Calculated properties

[GGA-PBE] CoVAs (space group Pnma): largest atomic magnetic moment = 1.02 Bohr magnetons, magnetic polarization J = 0.00 T, absolute spin polarisation at the Fermi level = 0.0 %, FM stabilisation energy against the most favourable competing order = -13 meV per magnetic atom
[GGA-PBE] OsBa₂LiO₆ (space group Fm3̄m): largest atomic magnetic moment = 0.22 Bohr magnetons, magnetic polarization J = 0.00 T, absolute spin polarisation at the Fermi level = 0.0 %, FM stabilisation energy against the most favourable competing order = -2 meV per magnetic atom
[r2SCAN+rVV10] MnLi₂F₅ (space group P1̄): largest atomic magnetic moment = 3.20 Bohr magnetons, magnetic polarization J = 0.58 T, FM stabilisation energy against the most favourable competing order = 0.0 meV per magnetic atom
[r2SCAN+rVV10] Cs2CrI4 (space group Cmce) (remark: the magnetic order is undecided): largest atomic magnetic moment = 3.74 Bohr magnetons, magnetic polarization J = 0.15 T, FM stabilisation energy against the most favourable competing order = 0.0 meV per magnetic atom
[r²SCAN] CuAgRbF₆ (space group C2/c): largest atomic magnetic moment = 1.13 Bohr magnetons, magnetic polarization J = 0.00 T, FM stabilisation energy against the most favourable competing order = -86 meV per magnetic atom
[r2SCAN+rVV10] manganochromite (manganese(II) chromite): largest atomic magnetic moment = 3.91 Bohr magnetons, magnetic polarization J = 0.16 T, FM stabilisation energy against the most favourable competing order = -48 meV per magnetic atom; vs experimental value: saturation moment per atom 0.171 μB (spinel, net moment below Curie temperature, conical spiral structure)
[r²SCAN] Co(OH)2 (space group P-3m1) (remark: the magnetic order is undecided): largest atomic magnetic moment = 2.59 Bohr magnetons, magnetic polarization J = 0.00 T
[r2SCAN+U] Pt₃Co₂O₈ (space group R3̄m): largest atomic magnetic moment = 2.44 Bohr magnetons, magnetic polarization J = 0.00 T, FM stabilisation energy against the most favourable competing order = -10 meV per magnetic atom
[r²SCAN] NdZrAs (space group P4/nmm) (remark: 4f moments left out): largest atomic magnetic moment = 0.19 Bohr magnetons, magnetic polarization J = 0.09 T, absolute spin polarisation at the Fermi level = 13 %, FM stabilisation energy against the most favourable competing order = 6 meV per magnetic atom
[r²SCAN] ZrNaRb₂F₆ (space group I4/mmm) (remark: the magnetic order is undecided): largest atomic magnetic moment = 0.41 Bohr magnetons, magnetic polarization J = 0.07 T, FM stabilisation energy against the most favourable competing order = 0.0 meV per magnetic atom
[r²SCAN] ReCrLa₂O₈ (space group P1̄): largest atomic magnetic moment = 2.31 Bohr magnetons, magnetic polarization J = 0.00 T, FM stabilisation energy against the most favourable competing order = -17 meV per magnetic atom
[r²SCAN] Rb2Yb2Pt7 (space group R-3m): largest atomic magnetic moment = 0.33 Bohr magnetons, magnetic polarization J = 0.03 T, absolute spin polarisation at the Fermi level = 62 %, FM stabilisation energy against the most favourable competing order = 0.0 meV per magnetic atom
[r2SCAN+rVV10] NiAgCl₄ (space group P1̄): largest atomic magnetic moment = 1.60 Bohr magnetons, magnetic polarization J = 0.00 T, FM stabilisation energy against the most favourable competing order = -7 meV per magnetic atom
[r2SCAN+U] Na4CuFe3O8 (space group R-3m): largest atomic magnetic moment = 4.02 Bohr magnetons, magnetic polarization J = 0.00 T, FM stabilisation energy against the most favourable competing order = -2 meV per magnetic atom
[r2SCAN+U] VIBr (space group I4₁md): largest atomic magnetic moment = 2.63 Bohr magnetons, magnetic polarization J = 0.00 T, FM stabilisation energy against the most favourable competing order = -2.1 meV per magnetic atom
[r2SCAN+U] lithium hexafluoroferrate(III) (space group P2₁/c) (remark: the magnetic order is undecided): largest atomic magnetic moment = 4.09 Bohr magnetons, magnetic polarization J = 0.59 T, FM stabilisation energy against the most favourable competing order = 0.0 meV per magnetic atom
[r2SCAN+rVV10] Cu₂Cs₇Cl₁₁ (space group Pmm2): largest atomic magnetic moment = 0.58 Bohr magnetons, magnetic polarization J = 0.00 T, FM stabilisation energy against the most favourable competing order = -1 meV per magnetic atom
[GGA-PBE] Cr₂BaP₂ (space group I4/mmm): largest atomic magnetic moment = 1.72 Bohr magnetons, magnetic polarization J = 0.00 T, absolute spin polarisation at the Fermi level = 0.0 %, FM stabilisation energy against the most favourable competing order = -57 meV per magnetic atom
[r2SCAN+rVV10] Mo₂Rb₃Br₉ (space group R3m): largest atomic magnetic moment = 1.88 Bohr magnetons, magnetic polarization J = 0.00 T
[r²SCAN] WTl₂Cl₆ (space group I4/mmm): largest atomic magnetic moment = 1.16 Bohr magnetons, magnetic polarization J = 0.00 T, FM stabilisation energy against the most favourable competing order = -13 meV per magnetic atom
[r²SCAN] CuCrTe2 (space group Fd-3m): largest atomic magnetic moment = 3.40 Bohr magnetons, magnetic polarization J = 0.42 T, absolute spin polarisation at the Fermi level = 30 %, FM stabilisation energy against the most favourable competing order = 43 meV per magnetic atom
[GGA-PBE] lithium iron arsenide (space group P6̄2m): largest atomic magnetic moment = 2.21 Bohr magnetons, magnetic polarization J = 0.00 T, absolute spin polarisation at the Fermi level = 0.0 %, FM stabilisation energy against the most favourable competing order = -121 meV per magnetic atom
[r2SCAN+rVV10] N₂H₈WCl₆ (space group Fm3̄m): largest atomic magnetic moment = 1.17 Bohr magnetons, magnetic polarization J = 0.00 T
[r2SCAN+rVV10] Mn(OH)3 (space group P3): largest atomic magnetic moment = 3.80 Bohr magnetons, magnetic polarization J = 0.91 T, absolute spin polarisation at the Fermi level = 100 %, FM stabilisation energy against the most favourable competing order = 41 meV per magnetic atom
[r²SCAN] GaV₆Sb (space group Pm3̄) (remark: the magnetic order is undecided): largest atomic magnetic moment = 0.17 Bohr magnetons, magnetic polarization J = 0.14 T, absolute spin polarisation at the Fermi level = 47 %, FM stabilisation energy against the most favourable competing order = 0.0 meV per magnetic atom
[r2SCAN+U] TiCuLu₂O₆ (space group P2₁/c): largest atomic magnetic moment = 0.55 Bohr magnetons, magnetic polarization J = 0.00 T, FM stabilisation energy against the most favourable competing order = -116 meV per magnetic atom
[r²SCAN] ScLaGe (space group Pnma): largest atomic magnetic moment = 0.54 Bohr magnetons, magnetic polarization J = 0.28 T, absolute spin polarisation at the Fermi level = 18 %, FM stabilisation energy against the most favourable competing order = 26 meV per magnetic atom
[r²SCAN] FeMn₂AgSe₄ (space group I4̄2m): largest atomic magnetic moment = 4.20 Bohr magnetons, magnetic polarization J = 0.30 T, FM stabilisation energy against the most favourable competing order = -274 meV per magnetic atom
[GGA-PBE] Fe2SbF9 (space group C2): largest atomic magnetic moment = 3.82 Bohr magnetons, magnetic polarization J = 0.00 T, FM stabilisation energy against the most favourable competing order = -241 meV per magnetic atom
[r²SCAN] Mn₄ThY₂Ge₄ (space group I4/mmm): largest atomic magnetic moment = 3.65 Bohr magnetons, magnetic polarization J = 0.00 T, absolute spin polarisation at the Fermi level = 0.0 %, FM stabilisation energy against the most favourable competing order = -100.8 meV per magnetic atom
[r²SCAN] MnThSi (space group P4/nmm): largest atomic magnetic moment = 3.50 Bohr magnetons, magnetic polarization J = 0.00 T, absolute spin polarisation at the Fermi level = 0.0 %, FM stabilisation energy against the most favourable competing order = -144.5 meV per magnetic atom
[r²SCAN] FeLiF₄ (space group P1̄): largest atomic magnetic moment = 3.99 Bohr magnetons, magnetic polarization J = 0.00 T, FM stabilisation energy against the most favourable competing order = -119 meV per magnetic atom